Calculated properties

trigonal thallous molybdate by r²SCAN (remark: elastically unstable) -> elastic constant (C11) 29.5 GPa, elastic constant (C12) 30.4 GPa, elastic constant (C13) 20.9 GPa, elastic constant (C33) 45.4 GPa, elastic constant (C44) 3.1 GPa, elastic constant (C14) 9.1 GPa